Relaxed structures from a DFT study of SiMe3(NMe2) adsorbed on GaAs(100)-(2×2), ending in As dimers with one H each

They can include metastable forms and reference structures, such as a clean host or a free molecule. Learned potentials proposed many of the starting structures, and made any amorphous part.

A slab (As40C5Ga32H23NSi), relaxed in r2SCAN+rVV10 with the first 36 atoms held:
102
Lattice="11.2952 0 0 0 11.2952 0 0 0 35" pbc="T T F"
H 3.93 3.989 5
H 10.189 4.482 5
H 9.578 9.637 5
H 4.541 10.13 5
As 6.582 0.918 6.049
As 1.889 1.906 6.049
As 0.935 6.565 6.049
As 7.537 7.554 6.049
As 3.645 3.647 6.444
As 10.473 4.824 6.444
As 9.293 9.295 6.444
As 4.826 10.472 6.444
Ga 2.819 0.202 7.573
Ga 5.653 2.621 7.573
Ga 0.199 2.83 7.589
Ga 2.625 5.642 7.589
Ga 8.466 5.85 7.573
Ga 0.005 8.269 7.573
Ga 5.846 8.477 7.589
Ga 8.273 11.289 7.589
As 9.883 1.412 8.899
As 7.059 4.236 8.864
As 4.236 7.059 8.899
As 1.412 9.883 8.864
As 4.236 1.412 9.125
As 9.883 7.059 9.125
As 1.412 4.236 9.158
As 7.059 9.883 9.158
Ga 0 0 10.434
Ga 5.648 0 10.434
Ga 2.824 2.824 10.434
Ga 8.471 2.824 10.434
Ga 0 5.648 10.434
Ga 5.648 5.648 10.434
Ga 2.824 8.471 10.434
Ga 8.471 8.471 10.434
As 4.29 4.191 11.841
As 9.829 4.279 11.838
As 9.934 9.84 11.839
As 4.183 9.929 11.837
As 1.454 1.363 11.852
As 7.018 1.462 11.855
As 7.1 7.009 11.852
As 1.372 7.108 11.853
Ga 8.494 0.002 13.115
Ga 11.272 2.822 13.109
Ga 2.847 5.649 13.116
Ga 5.623 8.469 13.108
Ga 5.652 2.847 13.407
Ga 8.462 5.617 13.401
Ga 0.003 8.496 13.398
Ga 2.826 11.276 13.4
As 1.411 4.231 14.436
As 7.058 9.88 14.438
As 9.886 1.414 14.477
As 4.24 7.061 14.474
As 4.237 1.415 14.879
As 7.057 4.234 14.917
As 9.879 7.054 14.858
As 1.417 9.887 14.897
Ga 11.276 0.243 16.09
Ga 8.508 2.581 16.103
Ga 2.598 2.884 16.077
Ga 0.235 5.614 16.056
Ga 5.588 5.873 16.107
Ga 2.854 8.234 16.087
Ga 8.228 8.492 16.059
Ga 5.888 11.254 16.071
As 10.485 3.646 17.224
As 4.832 9.289 17.223
As 9.308 10.449 17.197
As 3.633 4.829 17.251
As 7.573 0.88 17.616
As 0.934 1.914 17.625
As 1.887 6.566 17.605
As 6.573 7.553 17.624
H 9.625 10.102 18.635
H 10.166 3.996 18.661
H 3.927 4.521 18.746
H 4.512 9.64 18.66
H 6.595 4.064 18.77
H 4.319 1.828 18.898
H 7.605 3.062 19.811
C 6.825 3.828 19.814
H 5.463 0.89 19.858
C 4.667 1.635 19.918
H 7.245 4.725 20.272
H 2.02 4.751 20.344
H 3.697 6.456 20.326
H 3.838 1.192 20.474
H 2.458 3.062 20.607
N 4.074 4.41 20.591
H 5.396 6.048 20.574
Si 5.322 3.189 20.721
C 2.69 4.086 20.902
C 4.38 5.802 20.884
H 2.463 4.203 21.971
H 4.272 6.038 21.952
C 5.762 2.846 22.506
H 6.535 2.077 22.584
H 6.139 3.744 22.999
H 4.891 2.498 23.067

A slab (As40C5Ga32H23NSi), relaxed in r2SCAN+rVV10 with the first 36 atoms held:
102
Lattice="11.2952 0 0 0 11.2952 0 0 0 35" pbc="T T F"
H 3.93 3.989 5
H 10.189 4.482 5
H 9.578 9.637 5
H 4.541 10.13 5
As 6.582 0.918 6.049
As 1.889 1.906 6.049
As 0.935 6.565 6.049
As 7.537 7.554 6.049
As 3.645 3.647 6.444
As 10.473 4.824 6.444
As 9.293 9.295 6.444
As 4.826 10.472 6.444
Ga 2.819 0.202 7.573
Ga 5.653 2.621 7.573
Ga 0.199 2.83 7.589
Ga 2.625 5.642 7.589
Ga 8.466 5.85 7.573
Ga 0.005 8.269 7.573
Ga 5.846 8.477 7.589
Ga 8.273 11.289 7.589
As 9.883 1.412 8.899
As 7.059 4.236 8.864
As 4.236 7.059 8.899
As 1.412 9.883 8.864
As 4.236 1.412 9.125
As 9.883 7.059 9.125
As 1.412 4.236 9.158
As 7.059 9.883 9.158
Ga 0 0 10.434
Ga 5.648 0 10.434
Ga 2.824 2.824 10.434
Ga 8.471 2.824 10.434
Ga 0 5.648 10.434
Ga 5.648 5.648 10.434
Ga 2.824 8.471 10.434
Ga 8.471 8.471 10.434
As 4.291 4.192 11.837
As 9.831 4.279 11.841
As 9.936 9.839 11.838
As 4.183 9.927 11.84
As 1.452 1.363 11.852
As 7.018 1.462 11.855
As 7.101 7.009 11.852
As 1.371 7.11 11.854
Ga 8.496 0.002 13.112
Ga 11.273 2.821 13.115
Ga 2.85 5.649 13.11
Ga 5.625 8.467 13.112
Ga 5.65 2.851 13.404
Ga 8.466 5.623 13.403
Ga 0 8.497 13.403
Ga 2.819 11.272 13.401
As 1.417 4.236 14.434
As 7.06 9.881 14.437
As 9.883 1.41 14.477
As 4.238 7.057 14.478
As 4.231 1.416 14.869
As 7.06 4.236 14.912
As 9.882 7.059 14.87
As 1.407 9.888 14.908
Ga 11.264 0.25 16.106
Ga 8.524 2.596 16.102
Ga 2.576 2.859 16.073
Ga 0.226 5.592 16.061
Ga 5.614 5.886 16.105
Ga 2.85 8.232 16.09
Ga 8.233 8.507 16.069
Ga 5.887 11.267 16.057
As 10.468 3.667 17.243
As 3.633 4.828 17.224
As 4.824 9.304 17.209
As 9.284 10.476 17.222
As 7.541 0.913 17.616
As 0.913 1.93 17.636
As 1.887 6.559 17.613
As 6.563 7.575 17.623
H 4.506 9.652 18.646
H 7.415 4.029 18.696
H 10.123 4.072 18.697
H 3.946 4.487 18.663
H 9.594 10.129 18.662
H 10.324 6.537 19.199
H 8.59 6.384 19.533
C 7.065 4.144 19.726
H 6.586 5.123 19.809
H 6.297 3.384 19.896
C 9.585 6.264 19.966
H 9.563 1.868 20.103
H 0.593 4.993 20.208
N 9.801 4.894 20.397
H 9.688 6.984 20.791
C 9.042 2.154 21.021
Si 8.456 3.925 20.955
C 11.132 4.705 20.95
H 8.187 1.482 21.131
H 0.001 3.658 21.205
H 0.006 5.316 21.848
H 9.713 1.972 21.863
C 7.862 4.455 22.649
H 7.528 5.496 22.644
H 7.022 3.842 22.984
H 8.654 4.363 23.397

A slab (As40C5Ga32H23NSi), relaxed in r2SCAN+rVV10 with the first 36 atoms held:
102
Lattice="11.2952 0 0 0 11.2952 0 0 0 35" pbc="T T F"
H 3.93 3.989 5
H 10.189 4.482 5
H 9.578 9.637 5
H 4.541 10.13 5
As 6.582 0.918 6.049
As 1.889 1.906 6.049
As 0.935 6.565 6.049
As 7.537 7.554 6.049
As 3.645 3.647 6.444
As 10.473 4.824 6.444
As 9.293 9.295 6.444
As 4.826 10.472 6.444
Ga 2.819 0.202 7.573
Ga 5.653 2.621 7.573
Ga 0.199 2.83 7.589
Ga 2.625 5.642 7.589
Ga 8.466 5.85 7.573
Ga 0.005 8.269 7.573
Ga 5.846 8.477 7.589
Ga 8.273 11.289 7.589
As 9.883 1.412 8.899
As 7.059 4.236 8.864
As 4.236 7.059 8.899
As 1.412 9.883 8.864
As 4.236 1.412 9.125
As 9.883 7.059 9.125
As 1.412 4.236 9.158
As 7.059 9.883 9.158
Ga 0 0 10.434
Ga 5.648 0 10.434
Ga 2.824 2.824 10.434
Ga 8.471 2.824 10.434
Ga 0 5.648 10.434
Ga 5.648 5.648 10.434
Ga 2.824 8.471 10.434
Ga 8.471 8.471 10.434
As 4.289 4.189 11.836
As 9.831 4.28 11.841
As 9.938 9.839 11.836
As 4.183 9.928 11.841
As 1.452 1.364 11.853
As 7.019 1.462 11.854
As 7.1 7.01 11.853
As 1.37 7.109 11.854
Ga 8.5 0.003 13.108
Ga 11.272 2.822 13.116
Ga 2.846 5.644 13.107
Ga 5.625 8.469 13.114
Ga 5.648 2.849 13.403
Ga 8.468 5.624 13.402
Ga 0.003 8.499 13.403
Ga 2.818 11.273 13.403
As 1.412 4.237 14.443
As 7.066 9.886 14.43
As 9.882 1.412 14.481
As 4.233 7.051 14.468
As 4.233 1.414 14.872
As 7.055 4.238 14.908
As 9.881 7.064 14.869
As 1.41 9.886 14.91
Ga 11.262 0.244 16.106
Ga 8.495 2.583 16.098
Ga 2.582 2.861 16.075
Ga 0.24 5.622 16.066
Ga 5.614 5.895 16.099
Ga 2.873 8.241 16.088
Ga 8.226 8.509 16.067
Ga 5.877 11.245 16.059
As 10.471 3.657 17.213
As 3.635 4.833 17.226
As 4.821 9.307 17.21
As 9.279 10.477 17.226
As 7.53 0.909 17.623
As 0.915 1.927 17.634
As 1.897 6.573 17.621
As 6.561 7.578 17.624
H 10.151 4.006 18.649
H 3.951 4.49 18.666
H 4.447 9.692 18.654
H 9.593 10.128 18.665
H 2.069 10.338 18.698
H 3.792 0.766 18.754
C 3.902 0.598 19.837
C 2.202 10.195 19.783
H 1.976 9.152 20.006
H 4.938 0.815 20.1
H 4.333 7.52 20.125
H 6.568 9.815 20.225
N 3.562 10.522 20.163
H 3.247 1.322 20.34
H 1.463 10.835 20.282
C 4.075 7.821 21.143
C 6.221 10.004 21.245
H 3.036 7.538 21.324
Si 4.398 9.64 21.419
H 6.477 11.033 21.502
H 4.694 7.234 21.826
H 6.789 9.351 21.912
C 3.81 10.133 23.126
H 2.741 9.94 23.247
H 3.977 11.197 23.311
H 4.336 9.576 23.905

A slab (As40C5Ga32H23NSi), relaxed in r2SCAN+rVV10 with the first 36 atoms held:
102
Lattice="11.2952 0 0 0 11.2952 0 0 0 35" pbc="T T F"
H 3.93 3.989 5
H 10.189 4.482 5
H 9.578 9.637 5
H 4.541 10.13 5
As 6.582 0.918 6.049
As 1.889 1.906 6.049
As 0.935 6.565 6.049
As 7.537 7.554 6.049
As 3.645 3.647 6.444
As 10.473 4.824 6.444
As 9.293 9.295 6.444
As 4.826 10.472 6.444
Ga 2.819 0.202 7.573
Ga 5.653 2.621 7.573
Ga 0.199 2.83 7.589
Ga 2.625 5.642 7.589
Ga 8.466 5.85 7.573
Ga 0.005 8.269 7.573
Ga 5.846 8.477 7.589
Ga 8.273 11.289 7.589
As 9.883 1.412 8.899
As 7.059 4.236 8.864
As 4.236 7.059 8.899
As 1.412 9.883 8.864
As 4.236 1.412 9.125
As 9.883 7.059 9.125
As 1.412 4.236 9.158
As 7.059 9.883 9.158
Ga 0 0 10.434
Ga 5.648 0 10.434
Ga 2.824 2.824 10.434
Ga 8.471 2.824 10.434
Ga 0 5.648 10.434
Ga 5.648 5.648 10.434
Ga 2.824 8.471 10.434
Ga 8.471 8.471 10.434
As 1.455 1.361 11.848
As 4.29 4.192 11.839
As 9.831 4.28 11.842
As 9.937 9.834 11.837
As 4.182 9.929 11.84
As 7.018 1.461 11.855
As 7.099 7.012 11.852
As 1.371 7.109 11.856
Ga 8.499 0.001 13.108
Ga 11.277 2.818 13.111
Ga 2.843 5.643 13.113
Ga 5.624 8.47 13.11
Ga 5.654 2.853 13.405
Ga 8.464 5.63 13.403
Ga 11.294 8.492 13.407
Ga 2.819 11.272 13.401
As 1.409 4.234 14.439
As 7.056 9.889 14.438
As 9.888 1.406 14.465
As 4.229 7.063 14.474
As 4.226 1.421 14.87
As 7.07 4.232 14.909
As 9.887 7.051 14.878
As 1.404 9.89 14.909
Ga 11.273 0.269 16.103
Ga 8.62 2.661 16.098
Ga 2.555 2.849 16.076
Ga 0.17 5.512 16.089
Ga 5.611 5.881 16.078
Ga 2.836 8.225 16.09
Ga 8.241 8.514 16.055
Ga 5.887 11.28 16.058
As 3.628 4.827 17.211
As 4.819 9.307 17.208
As 9.283 10.492 17.214
As 10.416 3.712 17.415
As 7.559 0.953 17.578
As 0.887 1.95 17.643
As 1.872 6.546 17.598
As 6.559 7.576 17.597
H 3.957 4.488 18.653
H 4.51 9.646 18.651
H 9.586 10.144 18.658
H 10.101 6.675 18.755
H 7.186 3.672 19.291
H 9.504 4.056 19.264
H 7.502 5.422 19.344
H 8.795 7.424 19.69
C 9.801 7.002 19.755
C 7.577 4.488 19.901
H 10.487 7.802 20.046
N 8.997 4.202 20.224
H 0.718 4.522 20.222
H 8.63 2.134 20.326
H 6.998 4.566 20.821
C 9.137 2.899 20.918
H 10.193 2.646 20.993
Si 9.937 5.611 20.966
C 0.375 4.982 21.153
H 1.044 5.822 21.358
H 8.69 2.957 21.91
H 0.484 4.259 21.963
H 8.082 6.319 22.458
C 9.114 5.989 22.592
H 9.652 6.803 23.085
H 9.12 5.137 23.273
